Computed values

| crystal | method | remark | E$_{TS}$ − E$_{IS}$, with the adsorbed reactant as initial state [eV] |
|---|---|---|---|
| the reaction TiNI2* → TiNI* + I* on N/Ti-terminated TiN(100) | r2SCAN+rVV10//rev-vdW-DF2 | the same calculation in rev-vdW-DF2 missed its lab check; the saddle has no imaginary mode on a rigid slab | 1.29 |